Calculated properties

| compound | system | theory | remark | binding energy (positive if bound) relative to 2 separate atoms of interstitial H 6.9 Å into the amorphous InGaZn4O7 (Fermi level at the VBM of amorphous InGaZn4O7) [eV] |
|---|---|---|---|---|
| V_O + 2 H near the a-Al2O3/a-InGaZn4O7 interface | d_int = 0.2 Å (in a-Al2O3, from interface #1) | DFT-r2SCAN | one site in one model; a nearby site is lower; a lower state of another sort isn't counted; a lower structure may be missing; the passivant doesn't stay bonded at the defect; not checked against measurements | -2.25 |